RPBE//rev-vdW-DF2 gives SiH3 adsorbed on Ir(111) precovered with 3.1 acac per nm² (1.61 nm² cell, acac: acetylacetonate) (remark: the same calculation in rev-vdW-DF2 missed its lab check on clean surfaces; a bond is so stretched that an adsorbate may be little more than its pieces; the layer rearranges into a higher form than its reference, and a lower one may exist; the layer has a lower arrangement that the search missed; the search may have missed a lower arrangement of the layer) a ΔE_form (ref. SiH4(g) and H2(g)) of -0.43 eV. HISS predicts that near-interface V_O, monoclinic HfO2(001) on amorphous SiO2 (0.6 Å into the amorphous SiO2 from interface 1, at a site bonded to 1 Hf + 1 Si, Fermi level at the VBM of monoclinic HfO2, against O2 molecules) (remark: one site in one model; not checked against measurements) has a defect formation energy E_f for q = +2 of -3.92 eV, a defect formation energy E_f for q = +1 of 1.64 eV, a defect formation energy E_f for q = 0 of 5.65 eV, a defect formation energy E_f for q = -1 of 11.82 eV and a defect formation energy E_f for q = -2 of 18.72 eV. r2SCAN+rVV10//rev-vdW-DF2 gives AlCl2 on the mixed aluminum/scandium-terminated Al3Sc (111) surface (remark: the same calculation in rev-vdW-DF2 missed its lab check) an energy of formation from Al(s), HCl(g) and H2(g) of -3.43 eV. RPBE//rev-vdW-DF2 predicts that O(ads) on Mo(110) predosed with O to 6.8 atoms per nm² (cell cross-section 1.75 nm^2) (remark: the same calculation in rev-vdW-DF2 missed its lab check on clean surfaces) has a ΔE_form (ref. H2O(g) and H2(g)) of -0.97 eV. DD-PBE0 predicts that interstitial O in amorphous In-Ga-Zn-O with an In:Ga:Zn atomic ratio of 3:1:2 (site hosting a peroxide (O₂²⁻) unit at defect charge 0, one O lying 2.15 and 2.17 Å from two In, the other 2.00 Å from Zn and 2.26 Å from In, electron chemical potential at the CBM, ½O2 reference state) (remark: a learned potential made the glass; not checked against measurements, and a related check on crystals missed; one site in one model) has an E^f (q = 0) of 1.20 eV and an E^f (q = -2) of -1.23 eV. HISS predicts that interstitial F in non-crystalline InGaZnO4 (site occupied as fluoride at defect charge -1, F bound 1.93 Å from Ga and 2.13 Å from In, electron chemical potential at the CBM, ½F2 reference state) (remark: a learned potential made the glass; not checked against measurements; one site in one model) has an E^f (q = -1) of -4.06 eV. optB88-vdW//rev-vdW-DF2 gives CH3CHC/MoSi2(110) (tetragonal phase, Mo/Si-terminated) (remark: the same calculation in rev-vdW-DF2 missed its lab check) a ΔE_form (ref. CH4(g) and H2(g)) of 2.01 eV. r2SCAN+rVV10//rev-vdW-DF2 gives Ti(cyclo[CCHCHCHCH])(CH3)2Cp adsorbed on Si-terminated TiSi(210) (axes b < c < a) (remark: the same calculation in rev-vdW-DF2 missed its lab check) an energy of formation from Ti(s), CH4(g) and H2(g) of 11.40 eV.